DFT results

Within CHGNet 0.3.0+D3(BJ) (machine-learned potential), rhombohedral ordered Ga0.25Al0.75N (R3m) (+1% isotropic strain within the (0001) plane) is found to have a strain energy Es of 2.637 meV/atom and a ⟨σ∥⟩ (tension positive) of 3.943 GPa.
MgBe2SeS2 (Cc) (+2.4% uniaxial strain along [001]) was studied in hybrid DFT (HSE06), where its average volume per atom equals 18.0 Å³ per atom.
Within DFT (r2SCAN), trigonal Hf2Ti2P (P-3m1) is found to have an average volume per atom of 19.2 Å³ per atom.
tetragonal Cu8Ag (I4/mmm) was studied in hybrid DFT (HSE06), where its electronic density of states near the Fermi level (within about 0.2 eV) equals 0.236 states/eV per atom.